1. a Ge vacancy near the interface of SiO2 on Si0.75Ge0.25(001) strained to Si, 7.7 Å into the Si0.75Ge0.25 from interface 1, at a site bonded to 1 Ge + 3 Si: HISS (remark: one site in one model; the same calculation in HSE06 missed its lab check) thermodynamic charge-state transition energy (+1/0) from the valence band top of Si<sub>0.75</sub>Ge<sub>0.25</sub> 0.29 eV